Relaxed structures from a DFT study of Ga on Si's site at the Si core of the 30° Shockley partial in SiC (F-43m)

They can include metastable forms and reference structures, such as a clean host or a free molecule. Learned potentials proposed many of the starting structures, and made any amorphous part.

The defect in the dipole's cell (C288GaSi287, charge +1), relaxed in r2SCAN:
576
Lattice="16.4965 -15.1155 0.7512 15.6266 15.1155 -0.6638 0 0 12.3218" pbc="T T T"
C 9.608 7.228 -0.274
Si 20.336 5.352 -0.158
C 20.322 7.227 -0.17
Si 11.406 7.85 -0.19
Si 22.091 7.861 -0.228
C 11.427 9.739 -0.171
Si 13.273 2.824 -0.089
Si 18.612 2.832 -0.067
C 13.224 4.708 -0.142
C 18.573 4.714 -0.118
Si 15.002 5.337 -0.12
C 14.987 7.223 -0.134
Si 16.765 7.851 -0.129
C 16.772 9.736 -0.108
Si 13.22 10.37 -0.114
Si 18.548 10.362 -0.126
C 18.569 12.247 -0.076
Si 11.669 0.3 0.043
Si 16.937 0.311 0.04
C 16.854 2.195 -0.047
C 13.282 12.265 -0.042
Si 15.071 12.895 -0.024
C 9.976 -0.363 0.116
Si 9.989 -2.251 0.229
Si 20.618 -2.199 0.195
C 22.517 -5.336 0.319
C 24.319 -2.766 0.336
Si 8.253 -4.814 0.364
Si 24.316 -4.691 0.385
C 8.274 -2.995 0.359
C 6.464 -5.393 0.451
Si 4.706 -2.235 0.544
Si 26.164 -2.192 0.639
C 4.734 -0.338 0.654
Si 3.047 0.318 0.738
C 31.673 -0.321 0.83
C 26.289 -0.277 0.92
Si 29.921 0.321 0.878
C 3.236 2.209 0.909
Si 5.059 2.819 0.971
Si 26.525 2.913 1.138
C 5.098 4.712 1.056
C 26.543 4.776 1.169
Si 6.905 5.316 1.189
Si 8.71 7.869 1.239
C 7.368 -0.502 1.258
C 8.786 2.144 1.317
C 24.748 2.356 1.265
C 10.526 4.699 1.328
Si 22.988 5.401 1.298
C 22.983 7.26 1.298
Si 10.566 2.808 1.385
Si 21.258 2.855 1.424
C 15.905 4.709 1.43
C 21.234 4.733 1.375
Si 12.315 5.33 1.382
Si 17.675 5.341 1.422
C 12.307 7.219 1.362
C 17.659 7.223 1.408
Si 14.093 7.849 1.403
Si 19.431 7.853 1.381
C 14.109 9.74 1.426
C 19.431 9.731 1.397
Si 15.894 10.368 1.443
C 23.086 -0.309 1.528
C 14.183 2.193 1.477
C 19.512 2.205 1.481
Si 15.95 2.825 1.481
C 15.94 12.259 1.502
Si 17.724 12.893 1.492
C 12.528 -0.325 1.622
C 17.844 -0.319 1.598
Si 9.001 0.269 1.571
Si 14.282 0.309 1.588
Si 19.591 0.321 1.576
Si 24.723 0.533 1.587
C 14.399 -12.9 1.683
Si 16.188 -12.271 1.665
C 16.231 -10.381 1.727
Si 18.019 -9.755 1.74
Si 16.219 -4.72 1.74
C 16.171 -2.834 1.693
Si 12.61 -2.209 1.707
Si 17.937 -2.206 1.693
Si 12.693 -9.729 1.777
C 12.69 -7.852 1.795
C 18.031 -7.865 1.764
Si 14.466 -7.228 1.764
Si 19.82 -7.241 1.8
C 14.445 -5.346 1.753
C 19.81 -5.348 1.783
Si 10.888 -4.731 1.815
Si 21.597 -4.718 1.831
C 10.856 -2.852 1.78
C 21.555 -2.824 1.771
Si 7.359 -2.303 1.839
Si 23.335 -2.172 1.793
C 23.416 -7.887 1.919
Si 9.135 -7.241 1.897
C 9.125 -5.377 1.908
C 25.221 -5.332 1.963
Si 5.576 -4.763 2.007
C 5.591 -2.893 2.034
Si 27.03 -4.73 2.102
Si 5.796 0.273 2.111
C 27.066 -2.829 2.185
Si 28.888 -2.221 2.25
C 2.188 -0.327 2.27
Si 0.442 0.315 2.315
C 29.027 -0.32 2.397
Si 27.302 0.332 2.48
C 5.988 2.152 2.502
C 27.379 2.231 2.637
Si 25.662 5.397 2.732
Si 7.817 2.743 2.78
Si 23.887 2.958 2.835
C 7.813 4.662 2.766
C 23.877 4.805 2.822
Si 9.607 5.317 2.841
C 9.609 7.225 2.806
C 13.221 4.702 2.939
Si 20.338 5.356 2.922
C 14.989 7.222 2.947
C 20.324 7.232 2.912
Si 11.406 7.848 2.886
Si 22.093 7.872 2.855
C 11.424 9.745 2.902
C 11.484 2.182 2.969
C 16.858 2.197 3.035
C 22.165 2.228 2.96
Si 13.266 2.817 2.994
Si 18.615 2.834 3.014
C 18.575 4.716 2.964
Si 15.001 5.335 2.962
Si 16.768 7.852 2.952
C 16.78 9.74 2.973
Si 13.22 10.367 2.966
Si 18.559 10.368 2.955
C 13.266 12.262 3.033
C 18.604 12.258 3.003
C 15.196 -0.321 3.137
C 20.493 -0.311 3.143
Si 11.586 0.302 3.136
Si 16.947 0.313 3.124
Si 22.222 0.338 3.073
Si 15.064 12.894 3.055
C 17.059 -12.904 3.193
Si 13.535 -12.259 3.244
Si 18.858 -12.276 3.208
C 13.511 -2.839 3.247
Si 15.271 -2.206 3.221
C 9.792 -0.343 3.216
C 13.568 -10.372 3.299
C 18.905 -10.384 3.281
Si 20.703 -9.765 3.337
Si 15.35 -9.746 3.277
C 15.355 -7.859 3.3
Si 11.804 -7.229 3.348
Si 17.137 -7.234 3.301
C 11.786 -5.355 3.34
C 17.12 -5.346 3.289
Si 13.553 -4.721 3.294
Si 18.901 -4.722 3.306
C 18.855 -2.832 3.255
Si 9.944 -2.218 3.314
Si 20.629 -2.201 3.274
C 10.032 -7.86 3.41
C 20.721 -7.867 3.354
Si 22.517 -7.243 3.431
C 22.522 -5.331 3.399
C 24.33 -2.748 3.412
C 6.456 -5.373 3.534
Si 8.217 -4.731 3.452
Si 24.32 -4.686 3.466
C 8.18 -2.817 3.451
Si 4.769 -2.243 3.621
Si 26.184 -2.197 3.712
C 4.946 -0.35 3.711
Si 3.145 0.302 3.802
C 31.659 -0.324 3.918
C 26.424 -0.315 4.017
Si 29.919 0.318 3.967
Si 24.785 0.53 3.974
C 3.26 2.197 3.983
Si 5.074 2.808 4.045
C 5.104 4.707 4.129
Si 26.547 2.913 4.213
C 26.553 4.776 4.247
C 24.788 2.346 4.35
Si 6.907 5.315 4.266
Si 8.709 7.867 4.319
C 8.751 2.125 4.416
C 10.518 4.69 4.411
Si 22.991 5.397 4.378
C 12.305 7.214 4.439
C 22.984 7.258 4.379
Si 10.552 2.794 4.472
Si 21.263 2.856 4.496
C 15.905 4.71 4.511
C 21.235 4.733 4.455
Si 12.311 5.325 4.461
Si 17.675 5.341 4.502
C 17.658 7.222 4.49
Si 14.092 7.847 4.482
Si 19.429 7.852 4.463
C 14.109 9.738 4.503
C 19.429 9.729 4.483
Si 15.894 10.368 4.521
C 23.214 -0.271 4.643
C 14.184 2.194 4.555
C 19.517 2.206 4.562
Si 15.951 2.826 4.56
C 15.941 12.259 4.575
Si 17.726 12.894 4.563
Si 16.186 -12.269 4.745
C 12.535 -0.328 4.67
C 17.85 -0.318 4.686
Si 14.285 0.309 4.651
Si 19.599 0.322 4.662
C 14.398 -12.901 4.763
C 16.23 -10.379 4.807
Si 18.019 -9.751 4.82
C 18.032 -7.861 4.844
Si 14.468 -7.227 4.846
C 14.447 -5.345 4.835
Si 16.22 -4.719 4.821
C 10.857 -2.857 4.836
C 16.173 -2.833 4.774
C 21.576 -2.81 4.849
Si 12.61 -2.211 4.775
Si 17.941 -2.205 4.773
Si 8.929 0.261 4.823
Si 12.699 -9.727 4.856
C 12.693 -7.851 4.878
Si 19.822 -7.237 4.881
C 19.815 -5.342 4.863
Si 10.889 -4.734 4.882
Si 21.605 -4.711 4.911
Si 23.368 -2.159 4.885
C 23.416 -7.889 4.997
Si 9.136 -7.243 4.957
C 9.125 -5.38 4.954
C 25.219 -5.333 5.041
Si 5.572 -4.767 5.101
C 5.578 -2.902 5.149
Si 7.337 -2.296 5.102
Si 27.03 -4.74 5.183
C 27.066 -2.843 5.244
Si 28.887 -2.222 5.335
C 2.2 -0.324 5.317
Si 0.449 0.314 5.377
Si 5.72 0.29 5.365
C 29.024 -0.32 5.496
Si 27.298 0.34 5.55
C 5.955 2.176 5.601
C 7.34 -0.49 5.681
C 27.391 2.231 5.716
C 7.807 4.669 5.848
Si 25.663 5.4 5.806
Si 7.797 2.757 5.871
Si 23.895 2.924 5.889
C 23.888 4.779 5.9
Si 9.604 5.319 5.922
C 9.607 7.225 5.886
Si 22.091 7.861 5.936
C 11.5 2.184 6.047
C 22.169 2.237 6.038
C 13.223 4.709 6.02
C 18.573 4.714 6.044
Si 15.002 5.338 6.042
Si 20.336 5.353 6.001
C 14.986 7.223 6.028
C 20.322 7.227 5.992
Si 11.406 7.845 5.964
Si 16.765 7.851 6.033
C 11.428 9.731 5.975
Si 13.22 10.366 6.044
Si 18.547 10.363 6.037
Si 22.264 0.366 6.133
C 16.856 2.197 6.115
Si 13.272 2.825 6.073
Si 18.614 2.833 6.093
C 16.772 9.736 6.054
C 18.57 12.247 6.087
C 13.281 12.261 6.107
Si 15.072 12.893 6.133
C 15.181 -0.319 6.218
C 20.533 -0.307 6.221
Si 11.668 0.3 6.204
Si 16.941 0.312 6.205
C 17.062 -12.905 6.269
Si 13.543 -12.259 6.325
Si 18.862 -12.277 6.283
C 13.503 -2.835 6.328
C 18.859 -2.829 6.331
Si 15.267 -2.204 6.301
Si 20.634 -2.202 6.349
C 9.975 -0.363 6.277
C 13.571 -10.373 6.38
C 18.906 -10.386 6.356
Si 20.704 -9.77 6.414
Si 15.352 -9.746 6.358
C 15.356 -7.859 6.38
C 20.721 -7.871 6.434
Si 11.8 -7.225 6.428
Si 17.138 -7.234 6.382
C 11.777 -5.348 6.421
C 17.122 -5.345 6.369
Si 13.548 -4.718 6.374
Si 18.903 -4.72 6.386
Si 9.989 -2.251 6.39
C 10.024 -7.849 6.488
Si 22.516 -7.248 6.512
C 22.518 -5.336 6.479
Si 8.253 -4.813 6.526
Si 24.316 -4.695 6.549
C 8.274 -2.994 6.521
C 24.322 -2.763 6.497
C 6.464 -5.393 6.615
Si 4.706 -2.234 6.707
Si 26.172 -2.224 6.778
C 4.734 -0.338 6.817
Si 3.047 0.317 6.901
C 26.326 -0.307 7.035
C 31.677 -0.323 7
Si 29.926 0.317 7.048
C 3.236 2.208 7.071
Si 5.058 2.818 7.133
C 5.097 4.71 7.218
Si 26.558 2.912 7.279
C 26.547 4.771 7.322
Si 6.904 5.315 7.35
C 7.368 -0.502 7.419
Si 24.77 0.507 7.372
C 24.782 2.307 7.428
Si 8.708 7.869 7.401
C 8.785 2.144 7.478
Si 10.565 2.809 7.546
C 10.525 4.7 7.49
C 21.236 4.732 7.535
Si 12.313 5.334 7.543
Si 22.994 5.388 7.454
C 12.303 7.224 7.524
C 22.986 7.251 7.46
Si 19.43 7.853 7.542
C 14.182 2.194 7.638
C 19.518 2.205 7.639
Si 15.949 2.826 7.641
Si 21.26 2.858 7.576
C 15.904 4.71 7.591
Si 17.674 5.342 7.582
C 17.657 7.223 7.569
Si 14.09 7.852 7.564
C 14.105 9.741 7.587
C 19.43 9.731 7.559
Si 15.89 10.369 7.604
Si 9.001 0.269 7.732
Si 14.281 0.31 7.749
Si 19.61 0.322 7.738
C 15.934 12.259 7.664
Si 17.719 12.893 7.654
C 14.403 -12.901 7.845
Si 16.19 -12.271 7.827
C 12.527 -0.325 7.782
C 17.859 -0.318 7.759
C 23.201 -0.288 7.763
C 16.231 -10.381 7.888
Si 18.019 -9.756 7.901
Si 12.699 -9.728 7.934
C 18.031 -7.864 7.925
Si 14.468 -7.228 7.924
C 14.447 -5.345 7.913
C 19.809 -5.347 7.943
Si 16.221 -4.719 7.9
C 10.856 -2.852 7.941
C 16.176 -2.833 7.852
C 21.552 -2.817 7.92
Si 12.61 -2.209 7.868
Si 17.944 -2.205 7.851
C 12.691 -7.853 7.955
Si 19.819 -7.242 7.962
Si 10.888 -4.732 7.976
Si 21.596 -4.72 7.992
Si 7.359 -2.303 8.001
Si 23.342 -2.205 7.978
C 23.413 -7.891 8.08
Si 9.136 -7.244 8.056
C 9.125 -5.379 8.069
C 25.216 -5.336 8.123
Si 5.575 -4.762 8.169
C 5.59 -2.893 8.196
C 27.104 -2.868 8.246
Si 27.031 -4.731 8.25
Si 5.797 0.273 8.273
Si 28.867 -2.232 8.398
C 2.186 -0.327 8.434
Si 0.44 0.314 8.481
C 28.99 -0.32 8.559
Si 27.275 0.371 8.648
C 5.988 2.152 8.664
C 27.385 2.254 8.792
Si 7.817 2.743 8.941
C 7.813 4.662 8.927
Si 25.667 5.389 8.889
Si 23.871 2.926 8.993
C 23.888 4.774 8.977
Si 9.606 5.32 9.002
C 9.607 7.227 8.968
Si 11.401 7.859 9.05
Si 22.093 7.87 9.013
C 11.484 2.183 9.129
C 22.155 2.233 9.12
C 13.22 4.706 9.101
C 18.574 4.716 9.123
Si 15 5.337 9.123
Si 20.337 5.355 9.081
C 14.987 7.223 9.108
C 20.323 7.231 9.071
Si 16.766 7.853 9.113
C 16.777 9.74 9.134
C 11.417 9.755 9.066
Si 13.211 10.373 9.127
Si 18.557 10.368 9.116
C 16.857 2.197 9.193
Si 13.265 2.819 9.155
Si 18.613 2.834 9.172
C 13.252 12.267 9.193
C 18.601 12.258 9.164
Si 15.05 12.894 9.215
C 15.195 -0.321 9.294
C 20.52 -0.311 9.305
Si 11.585 0.302 9.296
Si 16.946 0.312 9.28
Si 22.241 0.365 9.25
C 17.058 -12.905 9.357
Si 13.543 -12.251 9.404
Si 18.856 -12.277 9.37
C 18.903 -10.387 9.442
Si 15.352 -9.744 9.438
C 17.12 -5.346 9.449
C 13.512 -2.84 9.407
C 18.856 -2.831 9.415
Si 15.272 -2.206 9.38
Si 20.631 -2.205 9.435
C 9.791 -0.343 9.377
C 13.569 -10.367 9.46
Si 20.699 -9.769 9.498
C 15.355 -7.858 9.461
C 20.714 -7.874 9.516
Si 11.804 -7.232 9.508
Si 17.137 -7.234 9.462
C 11.786 -5.357 9.501
Si 13.553 -4.721 9.454
Si 18.901 -4.722 9.468
Si 9.944 -2.218 9.474
C 10.032 -7.868 9.568
Si 22.508 -7.252 9.592
C 22.503 -5.353 9.56
Si 8.217 -4.733 9.612
Si 24.293 -4.693 9.623
C 8.18 -2.818 9.612
C 24.203 -2.806 9.555
C 6.456 -5.375 9.694
Si 4.767 -2.243 9.782
Ga 26.135 -2.215 9.865
C 4.946 -0.35 9.873
Si 3.145 0.302 9.963
C 31.642 -0.322 10.078
C 26.317 -0.194 10.14
Si 29.895 0.32 10.129
C 3.26 2.196 10.145
Si 5.073 2.808 10.206
C 5.103 4.706 10.29
Si 26.547 2.914 10.376
C 26.545 4.773 10.41
Si 6.907 5.316 10.427
Si 24.757 0.541 10.54
C 24.759 2.338 10.526
Si 22.99 5.392 10.536
C 22.984 7.253 10.533
Si 8.709 7.875 10.48
C 8.752 2.125 10.577
Si 10.552 2.795 10.633
C 10.518 4.691 10.572
C 21.233 4.732 10.614
Si 12.31 5.329 10.623
C 12.302 7.221 10.602
C 17.657 7.222 10.65
Si 14.09 7.851 10.643
Si 19.429 7.851 10.623
C 19.428 9.728 10.642
C 14.184 2.193 10.715
C 19.51 2.204 10.719
Si 15.951 2.825 10.719
Si 21.252 2.858 10.666
C 15.904 4.709 10.671
Si 17.675 5.341 10.662
C 14.105 9.742 10.665
Si 15.891 10.369 10.682
C 15.934 12.26 10.735
Si 17.721 12.894 10.723
C 12.534 -0.328 10.83
C 17.843 -0.32 10.837
C 23.184 -0.282 10.84
Si 14.285 0.309 10.81
Si 19.59 0.32 10.821
C 14.39 -12.899 10.927
Si 16.182 -12.269 10.908
C 16.172 -2.834 10.935
Si 12.61 -2.212 10.935
Si 17.938 -2.206 10.934
C 16.227 -10.38 10.969
Si 18.016 -9.753 10.982
Si 12.697 -9.728 11.019
C 12.69 -7.852 11.039
C 18.029 -7.863 11.006
Si 14.467 -7.228 11.007
Si 19.818 -7.241 11.042
C 14.445 -5.346 10.996
C 19.808 -5.346 11.026
Si 10.889 -4.735 11.043
Si 16.219 -4.72 10.983
C 10.857 -2.858 10.996
C 21.551 -2.815 11.023
Si 23.345 -2.192 11.047
Si 8.929 0.262 10.984
Si 9.136 -7.246 11.117
C 9.126 -5.383 11.114
Si 21.596 -4.718 11.073
C 23.415 -7.889 11.158
C 25.216 -5.327 11.202
Si 5.572 -4.768 11.26
C 5.578 -2.902 11.308
Si 7.337 -2.296 11.262
Si 27.028 -4.713 11.357
C 27.106 -2.847 11.503
Si 28.871 -2.225 11.51
C 2.197 -0.324 11.476
Si 0.445 0.315 11.533
Si 5.721 0.29 11.525
C 28.979 -0.313 11.65
Si 27.249 0.376 11.747
C 7.341 -0.49 11.841
C 5.956 2.176 11.762
C 27.376 2.255 11.893
Si 7.798 2.758 12.032
C 7.808 4.67 12.009
Si 25.657 5.399 11.975
Si 23.862 2.939 12.09
C 23.876 4.791 12.059
Si 9.605 5.321 12.083
C 11.501 2.184 12.208
C 22.146 2.229 12.199
Si 22.218 0.348 12.328
C 17.06 -12.905 12.429
Si 18.861 -12.277 12.443
C 15.178 -0.321 12.377
C 20.488 -0.308 12.371
Si 13.535 -12.253 12.491
C 13.568 -10.369 12.542
C 18.906 -10.386 12.516
Si 15.35 -9.745 12.52
C 15.355 -7.859 12.542
Si 17.136 -7.235 12.543
C 17.119 -5.348 12.531
Si 13.547 -4.718 12.536
Si 18.899 -4.723 12.549
C 13.501 -2.836 12.489
C 18.848 -2.833 12.498
Si 15.265 -2.206 12.461
Si 20.704 -9.77 12.574
C 20.72 -7.871 12.595
Si 11.799 -7.226 12.59
C 11.776 -5.349 12.582
C 10.022 -7.849 12.65
Si 22.516 -7.247 12.671
